Calculations on SiBr4 on unpassivated, bare Ir(111) (coverage 0.98 per nm², intact) with r²SCAN+rVV10 (remark: at best metastable, as a reacted form is lower in r2SCAN+rVV10) yield a length of the shortest adsorbate-to-surface Br-Ir bond of 2.52 angstrom, a length of the shortest adsorbate-to-surface Si-Ir bond of 2.34 angstrom and a largest change in Br–Si bond distance upon adsorption of 0.336 angstrom.